First-principles data

At the r2SCAN+rVV10 level, a shorted metal-ferroelectric-metal structure of Pca2_1 Hf0.5Zr0.5O2(001) with N-terminated TiN(111) as top and bottom electrodes (8 cation planes thick, ordered alloy, rock-salt TiN strained to fit the film, abrupt single-domain model, polarization counted from cubic fluorite, with 1/2 O added and 1/2 H added for each outermost cation at its top interface, polarized away from the top interface, at the interface that the polarization points away from) (remark: not checked against measurements; an electrode reconstructed; the film reconstructed here) shows an areal density of O-H bonds of 1.3 per nm², a shortest length of O-H bonds of 0.98 Å and a mean length of O-H bonds of 0.98 Å.